With PBE, we obtain for a layer of TiN (thickness 2 nm) with Sc atoms along the Σ = 5 (210) CSL boundaries a solution energy of copper of 0.832 eV, a migration barrier of copper of 0.978 eV and a boundary energy of 1.63 J/m².